Simulation summary

| Crystal | Case | Method | Remark | Result |
|---|---|---|---|---|
| GeS₂ in non-crystalline form | one N2 molecule, at one cell's bottleneck, centred 2.5 Å from the nearest atom of the undisturbed glass, closest contact N to S 2.93 Å, at the transition state | r²SCAN+rVV10 | a learned potential made the glass | largest harmonic wavenumber of the guest species with the host immobilized 2460 cm-1; 2nd highest harmonic normal-mode frequency of the gas species with the glass network fixed 170 cm-1; ω_harm of the guest (3rd highest mode, fixed host) 160 cm-1; 4th largest harmonic wavenumber of the guest species with the host immobilized 140 cm-1; 5th largest harmonic wavenumber of the guest species with the host immobilized 120 cm-1 |
| GeSe₂ in non-crystalline form | one CO2 molecule, at one cell's bottleneck, centred 1.75 Å from the nearest atom of the undisturbed glass, closest contact C to Se 2.99 Å, at the transition state | r²SCAN+rVV10 | a learned potential made the glass; counted from a lower form of the glass | 7th largest harmonic wavenumber of the guest species with the host immobilized 130 cm-1; 8th largest harmonic wavenumber of the guest species with the host immobilized 120 cm-1 |
| TiSi₂O₆ in non-crystalline form | one Cl2 molecule, at one cell's bottleneck, in a ring of 7 Si and 7 O atoms, centred 1.69 Å from the nearest atom of the undisturbed glass, closest contact Cl to O 2.75 Å, at the transition state | r²SCAN+rVV10 | a learned potential made the glass; for the intact gas, which may also react with the glass | largest harmonic wavenumber of the guest species with the host immobilized 520 cm-1; 2nd highest harmonic normal-mode frequency of the gas species with the glass network fixed 240 cm-1; ω_harm of the guest (3rd highest mode, fixed host) 210 cm-1; 4th largest harmonic wavenumber of the guest species with the host immobilized 200 cm-1; 5th largest harmonic wavenumber of the guest species with the host immobilized 180 cm-1 |
| amorphous CaMgSi2O6 | one H2 molecule, at one cell's bottleneck, in a ring of 4 Ca, 1 Mg, 1 Si and 6 O atoms, centred 1.93 Å from the nearest atom of the undisturbed glass, closest contact H to O 2.01 Å, at the transition state | r²SCAN+rVV10 | a learned potential made the glass | largest harmonic wavenumber of the guest species with the host immobilized 4300 cm-1; 2nd highest harmonic normal-mode frequency of the gas species with the glass network fixed 1100 cm-1; ω_harm of the guest (3rd highest mode, fixed host) 940 cm-1; 4th largest harmonic wavenumber of the guest species with the host immobilized 630 cm-1; 5th largest harmonic wavenumber of the guest species with the host immobilized 510 cm-1 |
| Na₂Si₂O₅ in non-crystalline form | one Ar atom, at one cell's lowest site, centred 2.63 Å from the nearest atom of the undisturbed glass, closest contact Ar to Na 2.80 Å, at rest | r²SCAN+rVV10 | a learned potential made the glass | largest harmonic wavenumber of the guest species with the host immobilized 170 cm-1; 2nd highest harmonic normal-mode frequency of the gas species with the glass network fixed 100 cm-1; ω_harm of the guest (3rd highest mode, fixed host) 80 cm-1 |
| As₂Se₃ in non-crystalline form | one H2O molecule, at one cell's lowest site, centred 1.5 Å from the nearest atom of the undisturbed glass, closest contact H to Se 2.37 Å, at rest | r²SCAN+rVV10 | a learned potential made the glass | largest harmonic wavenumber of the guest species with the host immobilized 3560 cm-1; 2nd highest harmonic normal-mode frequency of the gas species with the glass network fixed 3500 cm-1; ω_harm of the guest (3rd highest mode, fixed host) 1600 cm-1; 4th largest harmonic wavenumber of the guest species with the host immobilized 480 cm-1; 5th largest harmonic wavenumber of the guest species with the host immobilized 440 cm-1; 6th largest harmonic wavenumber of the guest species with the host immobilized 410 cm-1 |
| amorphous Ta2O5 | one triplet O2 molecule, at one cell's bottleneck, in a ring of 6 Ta and 6 O atoms, centred 1.22 Å from the nearest atom of the undisturbed glass, closest contact O to O 2.34 Å, at the transition state | r²SCAN+rVV10 | a learned potential made the glass; bonds of the glass change; the search can miss sites where the gas takes an electron or reacts | largest harmonic wavenumber of the guest species with the host immobilized 1480 cm-1; 2nd highest harmonic normal-mode frequency of the gas species with the glass network fixed 310 cm-1; ω_harm of the guest (3rd highest mode, fixed host) 300 cm-1; 4th largest harmonic wavenumber of the guest species with the host immobilized 260 cm-1; 5th largest harmonic wavenumber of the guest species with the host immobilized 190 cm-1 |
| HfAl₂O₅ in non-crystalline form | one triplet O2 molecule, at one cell's bottleneck, centred 1.74 Å from the nearest atom of the undisturbed glass, closest contact O to Al 1.92 Å, at the transition state | r²SCAN+rVV10 | a learned potential made the glass; bonds of the glass change; the search can miss sites where the gas takes an electron or reacts; for the intact gas, which may also react with the glass; what the saddle joins is unconfirmed; the gas is partly an ion, which semilocal DFT favours; some of the gas's spin passes to the glass; one of the path's saddles is unconfirmed, so the barrier may be too low; a lower path may be missing; the top is approximate, as no saddle converged | largest harmonic wavenumber of the guest species with the host immobilized 1180 cm-1; 2nd highest harmonic normal-mode frequency of the gas species with the glass network fixed 610 cm-1; ω_harm of the guest (3rd highest mode, fixed host) 540 cm-1; 4th largest harmonic wavenumber of the guest species with the host immobilized 370 cm-1; 5th largest harmonic wavenumber of the guest species with the host immobilized 260 cm-1 |
| amorphous Y2O3 | one triplet O2 molecule, at one cell's bottleneck, centred 1.78 Å from the nearest atom of the undisturbed glass, closest contact O to O 2.12 Å, at the transition state | r²SCAN+rVV10 | a learned potential made the glass; bonds of the glass change; the search can miss sites where the gas takes an electron or reacts; for the intact gas, which may also react with the glass; the gas reacts beyond the saddle; the gas is partly an ion, which semilocal DFT favours; some of the gas's spin passes to the glass; a lower path may be missing; the top is approximate, as no saddle converged | largest harmonic wavenumber of the guest species with the host immobilized 950 cm-1; 2nd highest harmonic normal-mode frequency of the gas species with the glass network fixed 420 cm-1; ω_harm of the guest (3rd highest mode, fixed host) 410 cm-1; 4th largest harmonic wavenumber of the guest species with the host immobilized 310 cm-1; 5th largest harmonic wavenumber of the guest species with the host immobilized 230 cm-1 |
| Nb₂O₅ in non-crystalline form | one triplet O2 molecule, at one cell's bottleneck, in a ring of 8 Nb and 8 O atoms, centred 1.94 Å from the nearest atom of the undisturbed glass, closest contact O to O 2.37 Å, at the transition state | r²SCAN+rVV10 | a learned potential made the glass; bonds of the glass change; the search can miss sites where the gas takes an electron or reacts; a lower path may be missing | largest harmonic wavenumber of the guest species with the host immobilized 1610 cm-1; 2nd highest harmonic normal-mode frequency of the gas species with the glass network fixed 310 cm-1; ω_harm of the guest (3rd highest mode, fixed host) 270 cm-1; 4th largest harmonic wavenumber of the guest species with the host immobilized 160 cm-1; 5th largest harmonic wavenumber of the guest species with the host immobilized 130 cm-1 |
| Ta₃N₅ in non-crystalline form | one triplet O2 molecule, at one cell's lowest site, centred 2.32 Å from the nearest atom of the undisturbed glass, closest contact O to Ta 2.23 Å, at rest | r²SCAN+rVV10 | a learned potential made the glass; bonds of the glass change; the search can miss sites where the gas takes an electron or reacts; for the intact gas, which may also react with the glass; the gas is partly an ion, which semilocal DFT favours; some of the gas's spin passes to the glass | largest harmonic wavenumber of the guest species with the host immobilized 1030 cm-1; 2nd highest harmonic normal-mode frequency of the gas species with the glass network fixed 590 cm-1; ω_harm of the guest (3rd highest mode, fixed host) 370 cm-1; 4th largest harmonic wavenumber of the guest species with the host immobilized 320 cm-1; 5th largest harmonic wavenumber of the guest species with the host immobilized 210 cm-1; 6th largest harmonic wavenumber of the guest species with the host immobilized 160 cm-1 |
| La₂Si₂O₇ in non-crystalline form | one H2O molecule, at one cell's lowest site, centred 2 Å from the nearest atom of the undisturbed glass, closest contact H to O 1.51 Å, at rest | r²SCAN+rVV10 | a learned potential made the glass; bonds of the glass change; for the intact gas, which may also react with the glass | 7th largest harmonic wavenumber of the guest species with the host immobilized 350 cm-1; 8th largest harmonic wavenumber of the guest species with the host immobilized 230 cm-1; 9th largest harmonic wavenumber of the guest species with the host immobilized 160 cm-1 |